Crystal & Functional & Remark & Result & measured \\
\hline
LaSi$_2$ contact to BeTe(110) & r2SCAN with HSE06 band edges & this method failed a lab check: a barrier's change between two contacts on one III–V crystal; this method failed a lab check: a barrier's change between two nitrides or other such compounds on Si or Ge & n-type barrier height 1.59 eV; p-type barrier height 0.819 eV & - \\
monolayer InSe on VN(100) & r2SCAN+rVV10 with HSE06 band edges & this method failed a lab check: a barrier's change between two contacts, against spectra & n-type barrier height 0.0476 eV; p-type barrier height 2.36 eV & - \\
a-AlYO$_3$/GaN & r2SCAN with hybrid band edges & a learned potential made the glass; this method failed a lab check: barrier for electrons & conduction band discontinuity (AlYO$_3$ relative to GaN) 1.88 eV & - \\
Cr(100) (Im-3m) on MgO(100) (Fm-3m) & r2SCAN+rVV10 with HSE06 band edges & this method failed a lab check: a barrier's change between two metals on one substrate & n-type barrier height 1.63 eV; p-type barrier height 5.06 eV & - \\
ML MoTe$_2$/Cr(110) interface & r2SCAN+rVV10 with HSE06 band edges & this method failed a lab check: a barrier's change between two contacts, against spectra & n-type barrier height 0.718 eV; p-type barrier height 0.658 eV & - \\
Ta$_2$AlC(0001) (P6$_3$/mmc) on AlN(11-20) (P6$_3$mc), fit 3 & r2SCAN+rVV10 with HSE06 band edges & this method failed a lab check: a barrier's change between two metals on one substrate & n-type barrier height 2.16 eV; p-type barrier height 3.49 eV & - \\
NbC(100) (Fm-3m) on BeTe(110) (F-43m) & r2SCAN+rVV10 with HSE06 band edges & this method failed a lab check: a barrier's change between two metals on one substrate & n-type barrier height 2.37 eV; p-type barrier height 0.0182 eV & - \\
Cmcm CaAg(010) on P63mc AlN(10-10) & r2SCAN+rVV10 with HSE06 band edges & this method failed a lab check: a barrier's change between two metals on one substrate & n-type barrier height 2.49 eV; p-type barrier height 3.15 eV & - \\
LaPt$_2$(111) (Fd-3m) on BaSe(100) (Fm-3m) & r2SCAN+rVV10 with HSE06 band edges & this method failed a lab check: a barrier's change between two metals on one substrate & n-type barrier height 0.193 eV; p-type barrier height 2.47 eV & - \\
P-3m1 PdTe2(0001) on R3m ZrCl2(0001), fit 2 & r2SCAN+rVV10 with HSE06 band edges & this method failed a lab check: a barrier's change between two metals on one substrate & n-type barrier height 1.16 eV; p-type barrier height 0.213 eV & - \\
Ti(0001) (P6$_3$/mmc) on Li$_3$Sb(111) (Fm-3m) & r2SCAN+rVV10 with HSE06 band edges & this method failed a lab check: a barrier's change between two metals on one substrate & n-type barrier height 0.153 eV; p-type barrier height 0.875 eV & - \\
MoSi$_2$(101) (I4/mmm) on Ga$_2$O$_3$(100) (C2/m) & r2SCAN+rVV10 with HSE06 band edges & this method failed a lab check: a barrier's change between two metals on one substrate & n-type barrier height 0.116 eV; p-type barrier height 4.05 eV & - \\
CoGa contact to InAs(110) & r2SCAN with HSE06 band edges & this method failed a lab check: a barrier's change between two contacts on one III–V crystal; this method failed a lab check: a barrier's change between two nitrides or other such compounds on Si or Ge & n-type barrier height -0.405 eV; p-type barrier height 0.654 eV & - \\
amorphous Si0.5Y0.5O1.5N0.17 on 4H-SiC & r2SCAN with hybrid band edges & a learned potential made the glass; this method failed a lab check: barrier for electrons & conduction band discontinuity (Si$_{0.5}$Y$_{0.5}$O$_{1.5}$N$_{0.17}$ relative to 4H-SiC) 1.61 eV & - \\
Rh(001) deposited on SnO$_2$(100) (rutile structure) & r2SCAN+rVV10 with HSE06 band edges & - & n-type barrier height 0.146 eV & - \\
SiTe$_2$(01-11) (P-3m1) on AlSb(110) (F-43m) & r2SCAN+rVV10 with HSE06 band edges & this method failed a lab check: a barrier's change between two metals on one substrate & n-type barrier height 1.16 eV; p-type barrier height 0.398 eV & - \\
Au(100) (Fm-3m) on BaTiO$_3$(100) (Amm2) & r2SCAN+rVV10 with HSE06 band edges & this method failed a lab check: a barrier's change between two metals on one substrate & n-type barrier height 0.298 eV; p-type barrier height 3.22 eV & - \\
ML MoSe$_2$/Ta(100) interface & r2SCAN+rVV10 with HSE06 band edges & the sheet didn't stay whole; this method failed a lab check: a barrier's change between two contacts, against spectra & n-type barrier height 0.877 eV; p-type barrier height 0.928 eV & - \\
PdCoO$_2$(01-12) (R-3m) on AgAlO$_2$(10-10) (P6$_3$/mmc) & r2SCAN+rVV10 with HSE06 band edges & this method failed a lab check: a barrier's change between two metals on one substrate & n-type barrier height 1.18 eV; p-type barrier height 1.69 eV & - \\
Ta(100) (Im-3m) on ZnF$_2$(100) (P4$_2$/mnm) & r2SCAN+rVV10 with HSE06 band edges & this method failed a lab check: a barrier's change between two metals on one substrate & n-type barrier height 1.86 eV; p-type barrier height 4.29 eV & - \\
Ti(10-11) (P6$_3$/mmc) on MoS$_2$(0001) (R3m) & r2SCAN+rVV10 with HSE06 band edges & this method failed a lab check: a barrier's change between two metals on one substrate & n-type barrier height 0.676 eV; p-type barrier height 0.735 eV & Ti on MoS2: Schottky barrier for electrons 50 meV \\
C$_{49}$-TiSi$_2$ contact to In$_2$AsP(001) & r2SCAN with HSE06 band edges & this method failed a lab check: a barrier's change between two contacts on one III–V crystal; this method failed a lab check: a barrier's change between two nitrides or other such compounds on Si or Ge & n-type barrier height -0.0246 eV; p-type barrier height 0.775 eV & - \\
Ag(100) (Fm-3m) on ZnF$_2$(110) (P4$_2$/mnm) & r2SCAN+rVV10 with HSE06 band edges & this method failed a lab check: a barrier's change between two metals on one substrate & n-type barrier height 0.909 eV; p-type barrier height 5.24 eV & - \\
Fe(110) (Im-3m) on BaF$_2$(110) (Fm-3m) & r2SCAN+rVV10 with HSE06 band edges & this method failed a lab check: a barrier's change between two metals on one substrate & n-type barrier height 2.50 eV; p-type barrier height 6.33 eV & - \\
BaMoO$_3$(110) (Pm-3m) on ZnSe(110) (F-43m) & r2SCAN+rVV10 with HSE06 band edges & this method failed a lab check: a barrier's change between two metals on one substrate & n-type barrier height 0.572 eV; p-type barrier height 1.77 eV & - \\
La(0001) (P6$_3$/mmc) on BAs(111)A (F-43m), fit 3 & r2SCAN+rVV10 with HSE06 band edges & this method failed a lab check: a barrier's change between two metals on one substrate & n-type barrier height 0.977 eV; p-type barrier height 0.778 eV & - \\
HfGe$_2$(010) (Cmcm) on SrO(100) (Fm-3m) & r2SCAN+rVV10 with HSE06 band edges & this method failed a lab check: a barrier's change between two metals on one substrate & n-type barrier height 0.608 eV; p-type barrier height 4.17 eV & - \\
Cr(110) deposited on SrHfO$_3$(001) (orthorhombic perovskite structure) & r2SCAN+rVV10 with HSE06 band edges & - & n-type barrier height 1.17 eV & - \\
Ru(0001) (P6$_3$/mmc) on SrF$_2$(111) (Fm-3m) & r2SCAN+rVV10 with HSE06 band edges & this method failed a lab check: a barrier's change between two metals on one substrate & n-type barrier height 3.36 eV; p-type barrier height 5.71 eV & - \\
W$_2$C(010) (Pbcn) on Si(110) (Fd-3m) & r2SCAN+rVV10 with HSE06 band edges & this method failed a lab check: a barrier's change between two metals on one substrate & n-type barrier height 0.759 eV; p-type barrier height 0.357 eV & - \\
In(001) (I4/mmm) on CuAlS$_2$(110) (I-42d), fit 2 & r2SCAN+rVV10 with HSE06 band edges & this method failed a lab check: a barrier's change between two metals on one substrate & n-type barrier height 1.68 eV; p-type barrier height 1.45 eV & - \\
Al(100) (Fm-3m) on NdB$_3$O$_6$(10-1) (C2/c) & r2SCAN+rVV10 with HSE06 band edges & this method failed a lab check: a barrier's change between two metals on one substrate; 4f levels left out & n-type barrier height 3.54 eV; p-type barrier height 3.91 eV & - \\